Computed values

r²SCAN gives ScTi14Re5OsB18 in No. 38 a bulk elastic modulus of 254 GPa.

r2SCAN+rVV10 with HSE06 band edges predicts that P63/mmc MoS2(0001) on P42/mnm TiO2(101) has a VBM of MoS2 relative to TiO2 of 1.75 eV and a CBM of MoS2 relative to TiO2 of -0.183 eV.

HSE06+SOC gives InGaAs (In content 18.75%)/InAlP (In content 12.5%), strained to GaAs (001) a CBM of In0.125Al0.875P relative to In0.1875Ga0.8125As of -0.00436 eV, a VBM of In0.1875Ga0.8125As relative to In0.125Al0.875P of 0.919 eV, a computed energy gap of In0.1875Ga0.8125As of 1.03 eV and a computed energy gap of In0.125Al0.875P of 1.95 eV.

BEEF-vdW predicts that La2Zr2Cu2O in No. 139 has a density of 6.75 g/cm^3, an E_hull (compound itself excluded from the hull) of 58 meV atom⁻¹ and a N(EF) of 0.56 per eV per atom.

r2SCAN+rVV10 gives BeO(11-20) deposited on HfS2(0001) a W_sep of 0.314 J/m², a minimum distance across the interface d_min of 2.92 angstrom and a potential step due to the interface dipole of 0.134 eV.

r2SCAN+rVV10 predicts that KBr(110) deposited on PbTe(110), lattice match 3 has a W_sep of 0.621 J/m², a minimum distance across the interface d_min of 3.38 angstrom and a potential step due to the interface dipole of -0.998 eV.

r²SCAN predicts that B2 ScAl in Pm-3m has a formation enthalpy of -0.47 eV atom⁻¹.

r2SCAN+rVV10 with HSE06 band edges predicts that P-6m2 MoP(0001) on P63mc ZnO(0001)A (remark: this method failed a lab check: a barrier's change between two metals on one substrate) has an n-type Schottky barrier height of -0.0728 eV and a p-type Schottky barrier height of 2.59 eV.

r2SCAN+rVV10 gives Pb2OClF(001) deposited on Cs2S3(110) a W_sep of 0.450 J/m², a minimum distance across the interface d_min of 2.84 angstrom and a potential step due to the interface dipole of 1.13 eV.

r2SCAN+rVV10 predicts that MgF2(110) deposited on NiF2(110) has a W_sep of 1.80 J/m², a minimum distance across the interface d_min of 1.96 angstrom and a potential step due to the interface dipole of -0.139 eV.

r2SCAN+rVV10 with HSE06 band edges predicts that a film of monoclinic ZrO2(11-1) on CaBr2(100) has a VBM of ZrO2 relative to CaBr2 of -1.05 eV and a CBM of ZrO2 relative to CaBr2 of -1.73 eV.

r²SCAN predicts that Ta3WCN3 in No. 25 has an elastic shear modulus of 267 GPa and a Young's modulus E of 646 GPa.

r2SCAN+rVV10 with HSE06 band edges gives R-3c AlF3(01-12) on P2/c InNbO4(010) a VBM of AlF3 relative to InNbO4 of -2.70 eV and a CBM of AlF3 relative to InNbO4 of 3.17 eV.

r2SCAN+rVV10 gives Pt(111) deposited on SiC2N4(111) a minimum distance across the interface d_min of 2.10 angstrom.

r2SCAN+rVV10 predicts that NiS(11-20) deposited on K2Te(111) (remark: this method failed a lab check: work of separation) has a W_sep of 0.361 J/m².

r2SCAN+rVV10 gives K2S(110) deposited on RbHoSe2(10-14) a W_sep of 0.429 J/m², a minimum distance across the interface d_min of 2.76 angstrom and a potential step due to the interface dipole of -1.10 eV.

r2SCAN+rVV10 with HSE06 band edges predicts that a film of Fe2O3(01-12) on Si(110) has a VBM of Fe2O3 relative to Si of -1.94 eV and a CBM of Fe2O3 relative to Si of 0.385 eV.

r2SCAN+rVV10 with HSE06 band edges predicts that a film of hexagonal MoS2(0001) on TlCl(100) has a VBM of MoS2 relative to TlCl of -0.393 eV and a CBM of MoS2 relative to TlCl of -1.21 eV.

r²SCAN predicts that BiGaGe10O24 in No. 35 has an elastic shear modulus of 131 GPa and a Young's modulus E of 331 GPa.

r2SCAN+rVV10 with HSE06 band edges predicts that Fm-3m NaF(100) on Fm-3m Li2Te(110), fit 3 has a VBM of NaF relative to Li2Te of -4.77 eV and a CBM of NaF relative to Li2Te of 1.15 eV.

r2SCAN+rVV10 predicts that the Fe(110)–baddeleyite-structured ZrO2(−111) interface has an interfacial distance of 1.43 angstrom.

r2SCAN+rVV10 predicts that C2/m Ga2O3(100) on C2/c Li3TaO4(001) has a W_sep of 1.84 J/m², a minimum distance across the interface d_min of 1.94 angstrom and a potential step due to the interface dipole of 0.554 eV.

r2SCAN+rVV10 gives P42/mnm IrO2(110) on I4/mmm Pa(101) a W_sep of 6.58 J/m², a minimum distance across the interface d_min of 2.23 angstrom and a contact potential difference Φ(IrO2) − Φ(Pa) of 2.46 eV.

r2SCAN+rVV10 predicts that Pd2Si(0001) deposited on ZnO(0001)B, lattice match 2 has a minimum distance across the interface d_min of 1.75 angstrom and a potential step due to the interface dipole of -0.701 eV.

r²SCAN gives the Pd4P(021) surface in No. 65 a workfunction of 4.80 eV.

r2SCAN+rVV10 gives AgAlSe2(110) deposited on La2Si2O7(001) a W_sep of 0.878 J/m², a minimum distance across the interface d_min of 1.78 angstrom and a potential step due to the interface dipole of 1.05 eV.

r2SCAN+rVV10 with HSE06 band edges predicts that a film of KF(100) on BaSnO3(100) has a VBM of KF relative to BaSnO3 of -3.45 eV and a CBM of KF relative to BaSnO3 of 2.36 eV.

r2SCAN+rVV10 gives rhombohedral Al2O3(0001) deposited on Ge4As2Te7(0001) a W_sep of 0.493 J/m², a minimum distance across the interface d_min of 2.92 angstrom and a potential step due to the interface dipole of 0.970 eV.

r2SCAN+rVV10 predicts that Fm-3m Pt(110) on Pnma PbCl2(001), fit 2 (remark: this method failed a lab check: work of separation) has a W_sep of 1.09 J/m².

r²SCAN gives Mg3S4 in P-3m1 a density of 2.55 g/cm^3, an E_hull (compound itself excluded from the hull) of 74 meV atom⁻¹ and a cohesive energy of 3.78 eV atom⁻¹.

r2SCAN+rVV10 predicts that the Rh(111)–β-gallia-structured Al2O3(100) interface (remark: this method failed a lab check: a work of adhesion's change between two substrates) has a W_sep of 0.790 J/m², a work of adhesion Wad (at most 2γ_metal) of 0.788 J/m² and a wetting angle of 135 °.

r2SCAN+rVV10 with HSE06 band edges gives the Ag(111)–CaSnO3(001) interface an n-type Schottky barrier height of 0.863 eV.